First-principles data

Task: estimate the DFT-PBEsol result for RhPd3Au5 (Imm2).
Answer: average DOS within approximately ±0.4 eV of the Fermi level 0.972 states/eV per atom and excess enthalpy over a mechanical mixture of I4/mmm RhPd$_{8}$ and I4/mmm RhAu$_{8}$ -47.66 meV/atom

Q: What does DFT (LDA) give for a neutral vacant antimony site in GaCa$_{4}$Sb (P4/mmm) (24 atoms/cell)?
A: The average DOS within approximately ±0.4 eV of the Fermi level is 0.495 states/eV per atom.